Calculated properties

1. orthorhombic HfRh2 in Cmmm: DFT (r2SCAN) interband imaginary permittivity ε″ at 3 eV 21, interband imaginary permittivity ε″ at 5 eV 13
2. hexagonal Zr2BiP in P6_3/mmc: DFT (r2SCAN) interband imaginary permittivity ε″ at 0.5 eV 55, interband imaginary permittivity ε″ at 0.75 eV 44, interband imaginary permittivity ε″ at 1 eV 33, interband imaginary permittivity ε″ at 1.25 eV 27, interband imaginary permittivity ε″ at 1.5 eV 21, interband imaginary permittivity ε″ at 2 eV 18
3. orthorhombic Ti2ZnGa3 in Cmmm: DFT (r2SCAN) interband imaginary permittivity ε″ at 0.5 eV 30, interband imaginary permittivity ε″ at 0.75 eV 24, interband imaginary permittivity ε″ at 1 eV 25, interband imaginary permittivity ε″ at 1.25 eV 27, interband imaginary permittivity ε″ at 1.5 eV 21, interband imaginary permittivity ε″ at 2 eV 20
4. hexagonal Y3IrAl3Ge2 in P-62m: DFT (r2SCAN) interband imaginary permittivity ε″ at 0.5 eV 15, interband imaginary permittivity ε″ at 0.75 eV 5.3, interband imaginary permittivity ε″ at 1 eV 5.8, interband imaginary permittivity ε″ at 1.25 eV 13, interband imaginary permittivity ε″ at 1.5 eV 18, interband imaginary permittivity ε″ at 2 eV 20
5. tetragonal MgAu2Sb in P4/mmm: DFT (r2SCAN) interband imaginary permittivity ε″ at 0.5 eV 18, interband imaginary permittivity ε″ at 0.75 eV 17, interband imaginary permittivity ε″ at 1 eV 28, interband imaginary permittivity ε″ at 1.25 eV 27, interband imaginary permittivity ε″ at 1.5 eV 23, interband imaginary permittivity ε″ at 2 eV 26
6. orthorhombic YbPt2Si in Pnma: DFT (r2SCAN) interband imaginary permittivity ε″ at 0.5 eV 64, interband imaginary permittivity ε″ at 0.75 eV 40, interband imaginary permittivity ε″ at 1 eV 30, interband imaginary permittivity ε″ at 1.25 eV 27, interband imaginary permittivity ε″ at 1.5 eV 20, interband imaginary permittivity ε″ at 2 eV 18
7. tetragonal Ti4CrCo3 in P4/mmm: DFT (r2SCAN) interband imaginary permittivity ε″ at 0.5 eV 63, interband imaginary permittivity ε″ at 0.75 eV 37, interband imaginary permittivity ε″ at 1 eV 17, interband imaginary permittivity ε″ at 1.25 eV 16, interband imaginary permittivity ε″ at 1.5 eV 18, interband imaginary permittivity ε″ at 2 eV 21
8. orthorhombic HgGeS in Pmmn: r2SCAN+rVV10 interband imaginary permittivity ε″ at 0.5 eV 0.01, interband imaginary permittivity ε″ at 0.75 eV 0.05, interband imaginary permittivity ε″ at 1 eV 6.0, interband imaginary permittivity ε″ at 1.25 eV 8.6, interband imaginary permittivity ε″ at 1.5 eV 7.4, interband imaginary permittivity ε″ at 2 eV 22
9. rhombohedral AuHfN in R-3m: DFT (r2SCAN) interband imaginary permittivity ε″ at 3 eV 10, interband imaginary permittivity ε″ at 5 eV 5.6
10. monoclinic Ti2Rh3Zn2 in C2/m: DFT (r2SCAN) interband imaginary permittivity ε″ at 0.5 eV 14, interband imaginary permittivity ε″ at 0.75 eV 32, interband imaginary permittivity ε″ at 1 eV 31, interband imaginary permittivity ε″ at 1.25 eV 31, interband imaginary permittivity ε″ at 1.5 eV 27, interband imaginary permittivity ε″ at 2 eV 21
11. ScHf3N2 in P-3m1: DFT (r2SCAN) interband imaginary permittivity ε″ at 3 eV 9.3, interband imaginary permittivity ε″ at 5 eV 7.7
12. monoclinic MgPd2Ga2 in C2/c: DFT (r2SCAN) interband imaginary permittivity ε″ at 3 eV 10, interband imaginary permittivity ε″ at 5 eV 6.6